[HSEsol] CeHfO4 (space group P4/mmm) (remark: doubtful: it includes the strain energy of another functional's geometry): energy of mixing ΔE_mix (reference states: CeO2 and HfO2, both in space group Fm-3m) = 62.94 meV/atom
[GGA-PBE] Ce3HfO8 (space group Pm-3m) (remark: doubtful: the cell and its end members may not have kept one structure): energy of mixing ΔE_mix (reference states: CeO2 and HfO2, both in space group Fm-3m) = 42.13 meV/atom